{"formula": "CaCuO2", "sg": "P4/mmm", "case": "Sr_Ca, 1 out of 8", "xc": "SCAN", "remark": "doubtful: it includes the strain energy of another functional's geometry", "energy of substitution [eV]": 0.40}
{"formula": "InAlAsBi", "sg": "R3m", "case": "Se substituting for As, 1 in 7", "xc": "PBE+D3(BJ)", "remark": "doubtful: it includes the strain energy of another functional's geometry", "energy of substitution [eV]": -0.06}
{"formula": "Al2O3", "sg": "R-3", "case": "P_O, 1 out of 24", "xc": "r²SCAN", "remark": "doubtful", "energy of substitution [eV]": 9.57}
{"formula": "In2Ga4PSb5", "sg": "Pm", "case": "Cd substituting for In (next to 4 Sb), 1 in 4", "xc": "r²SCAN", "remark": "doubtful: it includes the strain energy of another functional's geometry", "energy of substitution [eV]": 0.52}
{"formula": "SrNb3O6", "sg": "R3m", "case": "Y_Sr, 1 out of 7", "xc": "PET-OMAD-S (machine-learned potential)", "energy of substitution [eV]": -0.38}
{"formula": "rutile HfO2", "sg": "P42/mnm", "case": "C substituting for O, 1 in 16", "xc": "GGA-PBE", "remark": "doubtful: it includes the strain energy of another functional's geometry", "energy of substitution [eV]": 9.21}
{"formula": "YScTa2O8", "sg": "P2", "case": "Hf substituting for Sc, 1 in 4", "xc": "GGA-PBE", "energy of substitution [eV]": 1.74}
{"formula": "LiAg2Ga", "sg": "Fm-3m", "case": "Sn_Ga, 1 out of 8", "xc": "vdW-DF", "remark": "doubtful: it includes the strain energy of another functional's geometry", "energy of substitution [eV]": 0.22}